WMoP2As2 (space group Cm), Te substituting for As (5-fold site), 8.33% Te / DFT (PBEsol) / average DOS within approximately ±0.4 eV of the Fermi level: 0.253 states/eV per atom
Pt3Ni4Ge3Si (space group P3m1, #156) / MS2 / average DOS within approximately ±0.4 eV of the Fermi level: 0.420 states/eV per atom
VTi3Si4 (space group Pmmm, #47), neutral vanadium-on-silicon antisite (site 1 of 2), 32-site supercell / DFT (LDA) / average DOS within approximately ±0.4 eV of the Fermi level: 0.695 states/eV per atom
LaThZn (space group Ima2, #46) / DFT (PBEsol) / average DOS within approximately ±0.4 eV of the Fermi level: 1.165 states/eV per atom / Hill-averaged shear modulus G_H: 23.98 GPa / aggregate Young's modulus Y (VRH): 63.36 GPa / highest Gamma-point phonon wavenumber of the calculated cell: 182.5 cm⁻¹ / energy relative to the composition-weighted average of Th2Zn and La2Zn in their I4/mcm forms: 38.62 meV atom⁻¹ / polycrystalline Poisson's ratio ν (Hill average): 0.321
auricupride (AuCu3), neutral copper-site vacancy, 32-site supercell / DFT (r2SCAN) / average DOS within approximately ±0.4 eV of the Fermi level: 0.274 states/eV per atom
Zr2SSe2Te (space group P3m1, #156) / PBE+D3(BJ) / average DOS within approximately ±0.4 eV of the Fermi level: 0.469 states/eV per atom
WMoSi4 (space group P21/m, #11), neutral tungsten-site vacancy, 24-site supercell / DFT (r2SCAN) / average DOS within approximately ±0.4 eV of the Fermi level: 0.089 states/eV per atom
HfTa2C3 (space group P-3m1, #164), phosphorus-on-carbon substitution (site 2 of 3), 5.56% P-doped / DFT (PBE) / average DOS within approximately ±0.4 eV of the Fermi level: 0.277 states/eV per atom